Simulation summary

According to optB88-vdW//rev-vdW-DF2, the reaction W((CH3)3CN)2(N(CH3)2)2(g) + 12 HCHO(g) → W(s) + 6 C2H2(g) + 12 CO(g) + 21 H2(g) + 2 N2(g) (remark: this method missed its lab check, putting depositions too far uphill) has an electronic reaction energy of 24.41 eV, a reaction free energy with each gas at 1 bar (200 °C) of 1.93 eV, a reaction free energy with each gas at 1 bar (300 °C) of -1.79 eV and a reaction free energy with each gas at 1 bar (400 °C) of -5.56 eV.
At the RPBE//rev-vdW-DF2 level, the reaction ScCp3(g) + SiH3N(CH3)2(g) → ScSi(s) + 3 CpH(g) + CH3NCH2(g) + 1/2 H2(g) (remark: this method missed its lab check, putting depositions too far uphill) shows an electronic reaction energy of 2.00 eV, a reaction free energy with each gas at 1 bar (200 °C) of 0.07 eV, a reaction free energy with each gas at 1 bar (300 °C) of -0.31 eV and a reaction free energy with each gas at 1 bar (400 °C) of -0.68 eV.
At the rev-vdW-DF2 level, the reaction Co(CO)3(NO)(g) + 3/2 O2(g) → Co(s) + 3 CO2(g) + NO(g) (remark: this method missed its lab check, putting depositions too far uphill) shows an electronic reaction energy of -5.72 eV, a reaction free energy with each gas at 1 bar (200 °C) of -6.38 eV, a reaction free energy with each gas at 1 bar (300 °C) of -6.52 eV and a reaction free energy with each gas at 1 bar (400 °C) of -6.66 eV.
At the r2SCAN+rVV10//rev-vdW-DF2 level, the reaction Cu(P(CH3)3)Cp(g) + 7/20 H2O(g) → Cu(s) + 19/20 CpH(g) + P(CH3)3(g) + 1/10 CO2(g) + 3/20 CO(g) (remark: this method missed its lab check, putting depositions too far uphill) shows an electronic reaction energy of 0.04 eV, a reaction free energy with each gas at 1 bar (200 °C) of -0.55 eV, a reaction free energy with each gas at 1 bar (300 °C) of -0.66 eV and a reaction free energy with each gas at 1 bar (400 °C) of -0.76 eV.
According to RPBE//rev-vdW-DF2, the conversion of Ti(C6H6)2(g) + 2 SiH3CH3(g) into TiSi2(s) + C6H6(g) + 4 C2H2(g) + 5 H2(g) (remark: this method missed its lab check, putting depositions too far uphill) has an electronic reaction energy of 8.49 eV, a reaction free energy with each gas at 1 bar (200 °C) of 3.20 eV, a reaction free energy with each gas at 1 bar (300 °C) of 2.26 eV and a reaction free energy with each gas at 1 bar (400 °C) of 1.30 eV.
At the rev-vdW-DF2 level, the reaction Ni(Me-amd)2(g) + 3 chd(g) → Ni(s) + 3 C6H6(g) + 2 C2H4(g) + 4 HCN(g) + 6 H2(g) (Me-amd: N,N'-dimethylacetamidinate, chd: 1,3-cyclohexadiene) (remark: this method missed its lab check, putting depositions too far uphill) shows an electronic reaction energy of 6.55 eV, a reaction free energy with each gas at 1 bar (200 °C) of -2.24 eV, a reaction free energy with each gas at 1 bar (300 °C) of -3.72 eV and a reaction free energy with each gas at 1 bar (400 °C) of -5.21 eV.